Computed values

AgCrGeS4 (P2/m) | r²SCAN, averaged at 300 K | average hole effective mass: 0.46 m₀
Rb3NaF4 (R-3m) | HSE06 | theoretical lowest direct bandgap: 7.71 eV
ZrSc$_2$Sb$_2$Te (P6$_3$/mmc) | r²SCAN | total magnetic moment per atom: 0.00 μ_B/atom
NaB2P2 (Pmm2) | PBEsol | volume: 17.0 Å³/atom